Simulation summary

1. one N atom on free-standing monolayer h-BN with a divacancy: RPBE-D3(0) on r2SCAN+rVV10 geometries (remark: r2SCAN+rVV10 missed the one such barrier measured; bonds of the sheet break open; the top is no saddle, but the path's highest minimum; changing places with one of the sheet's atoms may be far easier; partly strain, at r2SCAN+rVV10's lattice constant) transition-state energy ETS for penetration (isolated-atom reference) -5.95 eV, through-sheet TS energy relative to ½ N2 -0.92 eV, penetration TS energy referenced to an adatom on the defect-free sheet -5.54 eV
2. one Br atom on free-standing monolayer h-BN with a six-atom hole (one ring) whose 6 rim atoms each carry one H: HSE06-D3(BJ) on r2SCAN+rVV10 geometries (remark: r2SCAN+rVV10 missed the one such barrier measured; partly strain, at r2SCAN+rVV10's lattice constant) transition-state energy ETS for penetration (isolated-atom reference) 1.08 eV, through-sheet TS energy relative to ½ Br2 2.23 eV, penetration TS energy referenced to an adatom on the defect-free sheet 1.50 eV